First-principles data

Compound	Symmetry	Case	Method	Remark	Result
InP	F-43m	Te on P's site at the In core of the 90° Shockley partial, Burgers vector 1/6⟨112⟩, line along ⟨110⟩, glide plane (111), core structure: glide set, with the double-period reconstruction, one defect per 16.7 Å of line	dielectric-dependent r2SCAN hybrid on r2SCAN geometries	the same calculation in r2SCAN missed its lab check in Si; includes the potential of a charged line, which depends on the cell	segregation energy to the dislocation for charge state +1, sign chosen so that positive means attraction 0.57 eV
bare (0001) β-Si3N4	-	C atom (in C5H5; bonded to H and 2 C, and to Si of the surface) of reacted MgCp2 (split into C5H5Mg (on N and Si) and C5H5 (on Si)), coverage 0.67 per nm²	r2SCAN ΔSCF on r2SCAN+rVV10 geometries	not checked against measurements; the surface is metastable, as it has a lower form; other products may be lower	C 1s binding energy shift relative to C bonded to H, 2 C and Mg in gas-phase MgCp2 -0.47 eV; ΔE_IS(C 1s) vs. C bonded to H, 2 C and Mg in gaseous MgCp2 0.72 eV; CLS_FS of C 1s with respect to C bonded to H, 2 C and Mg in gaseous MgCp2 -1.19 eV
α-cristobalite SiO2(101) surface with 4.9 single silanol groups per nm²	-	band of the torsion of OH bonded to Si (the lower in wavenumber of 2 such; one mode per cell) at the reacting site after the step O-SiMe3* + SiH2(NEt2)2 → O-SiH2(NEt2)* + SiMe3(NEt2) (earlier: SiMe3(NMe2) binds at O-H and loses NMe2 as HNMe2), 1.6 nm² cell	DFT (PBEsol)	not checked against measurements; the product may have lower forms	out-of-plane IR intensity per cell 1.5 km/mol
initially bare (010) surface of α-MoO3 after O → 2 Cl exchange at 0.8 O sites per nm²	-	reaction O(surface) + Cl2(g) → 2 Cl(surface) + 1/2 O2(g), 1.29 nm² cell	rev-vdW-DF2//r2SCAN+rVV10	not checked against measurements; a rebuilt layer, which a real surface needn't reach; the slab may be too thin	mean reaction energy between zero coverage and this coverage 1.30 eV